DFT results

When a neutral scandium self-interstitial in InO$_{3}$Sc in P6$_{3}$/mmc (30-atom cell, from the pure elements) is calculated with MACE-MPA-0 (machine-learned potential), the E$_{form}$ is 0.3 eV. We ran AM05 on a neutral Sc-on-In antisite in Sc2InN3 in Immm (30-atom cell, from the pure elements) (remark: doubtful: it includes the strain energy of another functional's geometry) and found that its E$_{form}$ is -4.7 eV. When a neutral germanium vacancy (site 1 of 5) in ordered Sn$_{0.25}$Ge$_{0.625}$Si$_{0.125}$ in P3m1 (under -2.4% of biaxial strain in the (0001) plane, 32-atom cell, from the pure elements) is calculated with PBEsol (remark: doubtful), the E$_{form}$ is 0.6 eV. When a neutral Zn-on-Ga antisite in MgZnGa4O8 in F-43m (28-atom cell, from the pure elements) is calculated with PBE, the E$_{form}$ is 2.8 eV. When neutral antisite nickel on the silicon sublattice (10-fold site) in NiPdSi$_{4}$ in R$\bar{3}$m (24-atom cell, from the pure elements) is calculated with PBEsol, the E$_{form}$ is -0.6 eV. When a neutral chlorine vacancy (site 4 of 4) in ordered Hf$_{0.5}$Ti$_{0.5}$Cl$_{4}$ in P2 (30-atom cell, from the pure elements) is calculated with LDA (remark: doubtful: it includes the strain energy of another functional's geometry), the E$_{form}$ is 3.7 eV. When a neutral nitrogen vacancy (site 1 of 3) in Hf$_{4}$N$_{3}$ in R3m (28-atom cell, Hf-rich) is calculated with PET-OMat-S (machine-learned potential), the E$_{form}$ is 0.4 eV. When a neutral carbon vacancy (next to 2 C) in C$_{3}$Ge in P$\bar{4}$m2 (32-atom cell, C-rich) is calculated with PET-OMat-S (machine-learned potential), the E$_{form}$ is -0.9 eV.